* NiAg2Cu4 (I4mm), -4.5% biaxial strain in the (001) plane: PBEsol lattice parameter a 2.637 angstrom, cell length c 25.24 angstrom, ρ 10.00 g/cc, mean distance to the closest neighbouring atom 2.511 angstrom, shortest bond length from Ni to its first coordination sphere 2.443 angstrom, longest Ni–neighbour distance in the first coordination sphere 2.444 angstrom
* BaCaTi2O6 (P4/mmm): PBEsol conduction-band effective mass 0.55 m_0
* ZnCdHg₂S₂Te₂ (P3m1), +2% equibiaxial strain in (0001): Stillinger-Weber (force field) volume per atom 28.5 Å3/atom
* Cu₃NbTe₂S₂ (Cmm2), lattice parameters set to Cu₃NbSe₂S₂ values: rSCAN (remark: doubtful) conduction-band effective mass 0.95 m_0
* BiMn₆CoO₁₂ (P1): r2SCAN maximum spin magnetic moment on a single atom 3.900 μ_B
* PtNiO₄ (C2/m), -3% equibiaxial strain in (100): rev-vdW-DF2 E_strained − E_unstrained 25.14 meV atom⁻¹, average in-plane stress (tensile positive) -12.64 GPa
* VCoSi (F4̄3m): PBEsol C44 118.2 GPa
* La₄SbP₃ (Pm3̄m): PET-MAD-S 1.6 (machine-learned potential) lowest Γ-point phonon frequency excluding acoustic modes (imaginary reported as negative) 67.48 cm⁻¹